Crystal & Space group & Case & Method & Remark & Result \\
\hline
otherwise hydrogen-covered silicon (110) face & - & band of the antisymmetric Si-H stretch of SiH3 bonded to Si (one mode per cell) at the reacting site after the step Si2H6(g) → Si2H5* + H* (at two bonded surface atoms (bare Si and bare Ge)), 1.3 nm² per periodic cell & PBEsol & the product may have lower forms & bond length averaged over the stretching bonds 1.498 Å \\
amorphous In-Zn oxide (In:Zn = 1:2) & - & O atom (bonded to 1 In and 3 Zn; 3.49 Å from the defect) at interstitial H (charge -1; as H on metal; nearest metals Zn at 1.7 Å, Zn at 1.7 Å, Zn at 2.6 Å, Zn at 2.7 Å and Zn at 2.9 Å) & r2SCAN & not checked against measurements; a learned potential made the glass; usually not the lowest form at this charge; includes a lasting rearrangement of the glass; without the cell's charged background, about 0.2 eV higher per unit of positive charge; with the core hole its sign may differ & initial-state O 1s core-level binding energy shift relative to the O average in the defect-free film -0.36 eV; initial-state ΔBE(O 1s) vs. the same atom without the defect -0.24 eV \\
HfO2 & Pca21 & Si on Hf's site next to Si on Hf's site, charge +1, spin 1/2, about C1 symmetry, nucleus: Hf with 7 O at 2.03 to 2.29 Å, 3.71 Å from the atom with the most spin & PBEsol on HSE06 geometries & a lower, rearranged state exists; the electron may be partly the host's own & atomic spin population (Voronoi partitioning) -0.002 electrons \\
Ge(100) 2×1 with both atoms of every dimer bearing one H, and Br in place of 3.1 H per nm² & - & removal of one surface atom as GeBr2(g), 1.28 nm² slab cell & rev-vdW-DF2//r²SCAN+rVV10 & not checked against measurements; an upper bound & energy required for removal at the least strongly held site found, any ligands being taken from the surface 3.26 eV \\
diamond(111) fully terminated by H, one H per top-layer C atom & - & ordered monolayer of the alkyne C12H5F17 (C-H* + R-C≡CH → C-CH=CHR*, R = 1H,1H,2H,2H-perfluorodecyl), 3.04 × 10¹⁴ molecules/cm², 1 per cell & rev-vdW-DF2 & not checked against measurements & SAM formation energy per molecule vs the unfunctionalized surface and gas-phase precursor (negative if exothermic) -1.88 eV; area-normalized reaction energy with respect to the uncoated substrate and the vapor (negative values favorable) -5.7 eV/nm² \\
hydroxylated rutile SnO2 (110) surface with terminal and bridging OH densities of 4.7 and 4.7 nm⁻² respectively & - & reaction O-H* + WF6 → O-WF5* + HF (first ligand exchange), in-plane supercell area 1.29 nm² & transition-state theory on rev-vdW-DF2//r²SCAN+rVV10 & r2SCAN+rVV10 missed its lab check on barriers; sensitive to the slab's thickness; the products lie above the transition state & log10(k/s⁻¹) from an intermediate at 300 °C 7.6; log10(k/s⁻¹) from an intermediate at 400 °C 8.5 \\
β-Si3N4 & - & Hf_Si-P_Si associate, charge 0, spin 1/2, about C1 symmetry, nucleus: Si with 4 N at 1.73 to 1.74 Å, 4.61 Å from the atom with the most spin & HSE06 & this charge is never the stable one; the isotropic part lacks core polarization & Si-29 contact hyperfine constant -62.3 MHz; anisotropic ²⁹Si hyperfine constant b (A∥ = a + 2b) -3.90 MHz \\
Cl_Se defect in freestanding single-layer 2H-WSe2 at −2% biaxial strain & - & - & HSE06 & such sites, shapes and spins missed their lab check & N_↑ − N_↓ (q = -1) 0.0 μ_B; shortest Cl–W bond length, charge state -1 2.56 Å; Bader charge on Cl (q = -1) -0.58 e \\
α-quartz SiO2(10-10) with 7.6 vicinal silanols per nm² & - & band of the O-H stretch of weakly hydrogen-bonded OH bonded to Si (one mode per cell) at the reacting site before the step O-H* + SiMe3(NMe2) → O-SiMe3* + HNMe2, 1.3 nm² cell & PBEsol & not checked against measurements; rough, from few k-points & in-plane IR intensity per cell (x + y) 850 km/mol \\
a single Cl adatom on bare wurtzite ZnO(10-10) & - & - & transition-state theory on rev-vdW-DF2 with r²SCAN+rVV10's prefactor & the same calculation in r2SCAN+rVV10 missed its lab check on barriers & single-path hopping rate in the most favourable direction at 25 °C 1.5e+08 s⁻¹; single-path hopping rate in the most favourable direction at 100 °C 1.2e+09 s⁻¹; single-path hopping rate in the most favourable direction at 250 °C 1.3e+10 s⁻¹; single-path hopping rate in the most favourable direction at 400 °C 5e+10 s⁻¹ \\
indium gallium oxide (amorphous, 1 In per 1 Ga) & - & O atom (bonded to 2 In and 2 Ga at 1.93 to 2.22 Å), quenched sample no. 6, free of defects & LAK on r²SCAN geometries & such values missed their lab check; a learned potential made the glass; the sign means little, as η is near 1 & ¹⁷O quadrupole coupling constant (C_Q) -1.76 MHz \\
CH3I on Al/Cu-terminated θ-CuAl2(101) & - & - & rev-vdW-DF2 & this method missed its lab check & adsorption energy E_ads (negative = bound) -0.44 eV; formation energy (gas-phase references: CH4, HI, H2) 0.22 eV \\
bare TiN (100) substrate & - & surface Ti atom (bonded to 5 N, and to Al of the adsorbate; 0.1 Å below the adsorbate-free surface's top heavy atom) beside the adsorbed product of the step AlMe2Cl → AlMeCl* + Me*, coverage = 0.86/nm2 & r²SCAN on r²SCAN+rVV10 geometries & the program warned about the relaxation's electronic state; the product may have lower forms & ground-state Bader charge of Ti 1.61 e; q_Bader(Ti) with the core hole (hole charge included) 1.21 e \\
TiSi & Pnma & Br diffusing interstitially, at the highest saddle along [010] from the kick-out minimum (Br in the Si site), Br with 2 Si and 4 Ti nearest neighbours, displaced Ti host atoms & r2SCAN & - & q_Bader(Br) -1.04 e; QTAIM atomic basin volume of Br 18.4 Å³ \\
amorphous phase of InGaZnO4 (3 K/ps quench) & - & Zn atom (with a share of the trapped electrons; neighbours O at 2.01, 2.07 and 2.07 Å; nearest metal Ga at 2.40 Å; 1.41 Å from the defect) at an O vacancy with one H 3.6 Å away (charge -1; as H on metal; the missing O was bonded to 2 In and 1 Zn; the metals nearest to the vacant site are Zn at 1.4 Å, Ga at 1.5 Å, In at 2.4 Å, Zn at 2.9 Å and Zn at 3.5 Å) & HSE06 ΔSCF on r²SCAN geometries & not checked against measurements; a learned potential made the glass; metals trap two of the electrons, and in HSE06 such forms are almost never as stable as charge +1; without the cell's charged background, about 0.2 eV higher per unit of positive charge & core-electron binding energy shift ΔCEBE of Zn 2p from the Zn mean in the defect-free film 0.03 eV \\
polar orthorhombic (Pca21) HfO2 with Sr on 3.12% of the cation sites and Ta on 6.25% of the cation sites & - & stress-free, one quasi-random Hf29Ta2SrO64 cell & r²SCAN+rVV10 & - & Ta effective coordination number 6.7; mean bond length at Ta sites 2.049 Å; Hf effective coordination number 6.7; mean bond length at Hf sites 2.131 Å; Sr effective coordination number 6.9; mean bond length at Sr sites 2.376 Å \\
In2O3(111) (bixbyite, hydroxylated, bridging OH: 3.4 nm⁻²) & - & surface In atom (bonded to 5 O, and to O of the adsorbate; 1.4 Å below the adsorbate-free surface's top heavy atom; one of 2 alike) beside the adsorbed product of the step OH* + HCOOH → O2CH* + H2O, coverage = 0.56/nm2 & HSE06 ΔSCF on r²SCAN+rVV10 geometries & its calibration, in a metal, may not carry over; the product may have lower forms & In 3d5/2 core ionization energy (relative to the vacuum level of the surface with no adsorbate, calibrated using one experimental peak) 448.40 eV \\
a-InGaZnO (In:Ga:Zn = 1:1:4) & - & O atom (bonded to 1 Ga and 3 Zn; 2.84 Å from the defect) at an O vacancy with one H 2.1 Å away (charge -1; as H on metal; the missing O was bonded to 1 Ga and 2 Zn; the metals nearest to the vacant site are Ga at 1.5 Å, Zn at 1.6 Å, Zn at 1.9 Å, Ga at 3.3 Å and Zn at 3.4 Å) & LAK on r²SCAN geometries & such values missed their lab check; a learned potential made the glass; it may ionize in a larger cell; metals trap two of the electrons, and in HSE06 such forms are almost never as stable as charge +1 & ¹⁷O quadrupole coupling constant (C_Q) 1.74 MHz \\
H2O2 adsorbed on Rh(111) precovered with 11.9 O per nm² & - & 1.01 nm² cell & optB88-vdW//rev-vdW-DF2 & the same calculation in rev-vdW-DF2 missed its lab check on clean surfaces & adsorption energy E_ads (negative = bound) -0.74 eV \\
4H-SiC & P63mc & Ge on Si's site next to a vacancy of C, in its lowest form at each charge & HSE06 & not checked against measurements & relaxation volume in charge state +2 with the Fermi level at the valence band maximum 1.8 Å³; relaxation volume for q = +2, EF at the CBM 2.6 Å³; change in formation energy per unit tensile biaxial strain in the (001) plane for charge state +2 with the Fermi level at the valence band maximum -84 meV/%; lowest slope of formation energy vs. tensile strain among defect orientations, uniaxial stress along [100], charge +2, Fermi level at the valence band maximum -57 meV/%; formation energy change per unit tensile strain under [100] uniaxial stress, highest value over orientations, q = +2, EF at the valence band maximum -21 meV/% \\
reaction Mo((CH3)3CN)2* → Mo((CH3)3CN)* + (CH3)3CN* on Si-terminated Mo5Si3(110) & - & - & rev-vdW-DF2 & this method missed its lab check; no saddle, as the path falls straight to the products & E_max(proposed path) − E(adsorbed reactant) 0.01 eV \\
an N vacancy with added F near the interface of HfO2 on GaN(0001) & - & 1.5 Å into the GaN from interface 1, the Ga face, (0001), of GaN against HfO2 & HSE06 & one site in one model; a metastable level; includes a wider rearrangement of the stack; this method missed its lab check & ε(+2/+1) − E_VBM, GaN 2.92 eV \\
amorphous In-Ga-Zn oxide (In:Ga:Zn = 2:3:1) & - & In atom (bonded to 5 O at 2.07 to 2.18 Å), defect-free, quenched sample 7 & r²SCAN with semicore states & such values missed their lab check, which had only other elements; a learned potential made the glass & ¹¹⁵In NQCC (C_Q) -154 MHz \\
P21/c HfO2 with 6.25% of the cations replaced by La and 6.25% by Ta & - & epitaxial constraint: polar phase (001), biaxial strain 0%, orientation of lowest energy for this phase, 1 SQS, Hf28La2Ta2O64 & HSE06 on r²SCAN+rVV10 geometries & not checked against measurements & calculated E_gap (counting any defect levels) 5.25 eV \\